Crystal  System  Method  Remark  Result
a-InGaO (In:Ga = 1:2)  Ga atom (neighbours O at 1.78, 1.82 and 1.88 Å; H at 1.67 Å; nearest metal Ga at 2.93 Å; 1.67 Å from the defect) at an O vacancy holding one H (charge +1; as H on metal; the missing O was bonded to 2 Ga; nearest metals Ga at 1.8 Å, Ga at 2.0 Å, Ga at 2.7 Å, In at 3.3 Å and In at 3.6 Å)  r²SCAN  such values missed their lab check; a learned potential made the glass  C_Q(⁷¹Ga) 26.3 MHz; electric-field-gradient (EFG) asymmetry η 0.87
amorphous Ga-Zn oxide (Ga:Zn = 2:1)  Ga atom (bonded to 5 O; 3.60 Å from the defect) at an O vacancy with one H 2.0 Å away (charge -1; as H on metal; the missing O was bonded to 2 Ga and 2 Zn; the metals nearest to the vacant site are Ga at 1.5 Å, Zn at 1.6 Å, Ga at 2.0 Å, Zn at 2.7 Å and Zn at 2.8 Å)  r²SCAN  such values missed their lab check; a learned potential made the glass; metals trap two of the electrons  C_Q(⁷¹Ga) -6.8 MHz; electric-field-gradient (EFG) asymmetry η 0.79
amorphous In-Ga-Zn-O (In:Ga:Zn = 1:1:2)  Ga atom (bonded to 4 O; 3.80 Å from the defect) at an O vacancy with one H 3.4 Å away (charge -1; as H on metal; the missing O was bonded to 1 Ga and 3 Zn; the metals nearest to the vacant site are Zn at 1.5 Å, Ga at 1.6 Å, Zn at 2.8 Å, Zn at 3.3 Å and Zn at 3.4 Å)  HSE06 on r2SCAN geometries  such values missed their lab check; a learned potential made the glass; metals trap two of the electrons, and in HSE06 such forms are almost never as stable as charge +1  C_Q(⁷¹Ga) 20.7 MHz
amorphous Ga2O3  Ga atom (bonded to 4 O; 3.69 Å from the defect) at an O vacancy with one H 2.5 Å away (charge -1; as H on metal; the missing O was bonded to 3 Ga; the metals nearest to the vacant site are Ga at 1.1 Å, Ga at 1.6 Å, Ga at 2.5 Å, Ga at 3.1 Å and Ga at 3.4 Å)  LAK on r2SCAN geometries  such values missed their lab check; a learned potential made the glass; metals trap two of the electrons  C_Q(⁷¹Ga) 31.8 MHz
amorphous In-Ga-Zn-O (In:Ga:Zn = 1:4:1)  Ga atom (bonded to 4 O at 1.80 to 1.93 Å), quenched sample no. 7, free of defects  r²SCAN  such values missed their lab check; a learned potential made the glass  C_Q(⁷¹Ga) -29.8 MHz; electric-field-gradient (EFG) asymmetry η 0.45
a-InGaO (In:Ga = 1:1)  Ga atom (bonded to 6 O; 3.34 Å from the defect) at interstitial H (charge +1; as a hydroxyl; nearest metals Ga at 2.5 Å, In at 2.6 Å, In at 2.9 Å, Ga at 3.1 Å and Ga at 3.2 Å)  HSE06 on r2SCAN geometries  such values missed their lab check; a learned potential made the glass  C_Q(⁷¹Ga) -26.5 MHz
amorphous Ga-Zn oxide (Ga:Zn = 5:1)  Ga atom (bonded to 5 O; to 4 O without the defect; 2.45 Å from the defect) at interstitial H (charge +1; as a hydroxyl; nearest metals Ga at 2.4 Å, Ga at 2.4 Å, Ga at 2.5 Å, Ga at 2.9 Å and Zn at 3.1 Å)  LAK on r2SCAN geometries  such values missed their lab check; a learned potential made the glass  C_Q(⁷¹Ga) 19.1 MHz
amorphous In-Ga-Zn oxide (In:Ga:Zn = 3:2:1)  Ga atom (bonded to 6 O at 1.91 to 2.16 Å), defect-free, quenched sample 5  HSE06 on r2SCAN geometries  such values missed their lab check; a learned potential made the glass  C_Q(⁷¹Ga) 16.5 MHz
a-InGaO (In:Ga = 1:5)  Ga atom (bonded to 4 O; 2.29 Å from the defect) at an O vacancy (charge +2; the missing O was bonded to 3 Ga; nearest metals Ga at 2.1 Å, Ga at 2.3 Å, Ga at 2.7 Å, Ga at 2.7 Å and Ga at 3.8 Å)  HSE06 on r2SCAN geometries  such values missed their lab check; a learned potential made the glass; the sign means little, as η is near 1  C_Q(⁷¹Ga) 27.2 MHz
amorphous In-Ga-Zn-O (In:Ga:Zn = 2:3:1)  Ga atom (bonded to 5 O; 3.79 Å from the defect) at interstitial H (charge -1; as H on metal; nearest metals Ga at 1.6 Å, In at 1.9 Å, Ga at 2.9 Å, In at 3.3 Å and Ga at 3.4 Å)  r²SCAN  such values missed their lab check; a learned potential made the glass; usually not the lowest form at this charge; includes a lasting rearrangement of the glass  C_Q(⁷¹Ga) -9.1 MHz; electric-field-gradient (EFG) asymmetry η 0.44
amorphous In-Ga-Zn-O (In:Ga:Zn = 1:3:2)  Ga atom (bonded to 4 O; 2.98 Å from the defect) at interstitial H (charge +1; as a hydroxyl; nearest metals Zn at 2.3 Å, Ga at 2.3 Å, Zn at 2.8 Å, Ga at 2.9 Å and Ga at 3.0 Å)  r²SCAN  such values missed their lab check; a learned potential made the glass; includes a lasting rearrangement of the glass  C_Q(⁷¹Ga) 13.8 MHz; electric-field-gradient (EFG) asymmetry η 0.60
a-GaZnO (Ga:Zn = 1:2)  Ga atom (bonded to 5 O; to 4 O without the defect; 3.71 Å from the defect) at an O vacancy with one H 2.1 Å away (charge +1; as H on metal; the missing O was bonded to 3 Ga; the metals nearest to the vacant site are Ga at 1.9 Å, Ga at 2.2 Å, Ga at 2.4 Å, Zn at 2.6 Å and Zn at 2.7 Å)  HSE06 on r2SCAN geometries  such values missed their lab check; a learned potential made the glass  C_Q(⁷¹Ga) -22.7 MHz
a-GaZnO (Ga:Zn = 1:1)  Ga atom (bonded to 4 O; 3.09 Å from the defect) at an O vacancy (charge 0; the missing O was bonded to 2 Ga and 1 Zn; nearest metals Zn at 1.4 Å, Ga at 1.7 Å, Ga at 3.0 Å, Ga at 3.1 Å and Ga at 3.4 Å)  r²SCAN  such values missed their lab check; a learned potential made the glass  C_Q(⁷¹Ga) 20.7 MHz; electric-field-gradient (EFG) asymmetry η 0.13